Calculated properties

AsH3 adsorbed on α-cristobalite SiO2(101) with 4.9 Si-CH3 per nm², coverage 0.61 per nm², intact by r²SCAN+rVV10 (remark: not checked against measurements) → electronic adsorption energy ΔE_ads, exothermic negative -0.18 eV